Ca20PbHgSn6As6Se18 [P-3m1] was studied in r2SCAN+rVV10, where its computed energy band gap equals 0.00 eV.
Within HSE, AgGa5Se8 [P1] is found to have a computed energy band gap of 1.65 eV.
Within r²SCAN, Ru$_4$Ca$_2$BaSi$_4$ [I4mm] is found to have a computed energy band gap of 0.00 eV.
Within r²SCAN, Al$_7$Ga$_4$Cu$_3$O$_{18}$ [C2/m] is found to have a computed energy band gap of 1.88 eV.
Within HSE, Ba3Sc2O5F2 [I4/mmm] is found to have a computed energy band gap of 4.23 eV.
Within G0W0 with spin-orbit coupling, Sb$_8$O$_{11}$ [P3m1] is found to have a computed energy band gap of 2.86 eV.
YCuThTe4 [P2/m] was studied in HSE, where its computed energy band gap equals 1.40 eV.
Ti$_5$Sb$_6$ [P$\bar{3}$1c] was studied in r²SCAN, where its computed energy band gap equals 0.00 eV.
Within r²SCAN, TiHf$_2$Sr$_8$Ge$_5$O$_{24}$ [I4$_1$/amd] is found to have a computed energy band gap of 3.42 eV.
Within HSE, Zn$_3$HgS$_4$ [Pmn2$_1$] is found to have a computed energy band gap of 2.46 eV.
Al$_2$Ba$_2$Se$_5$ [Pbca] was studied in HSE, where its computed energy band gap equals 3.42 eV.
PbK$_2$I$_4$ [Pbam] was studied in HSEsol, where its computed energy band gap equals 3.44 eV.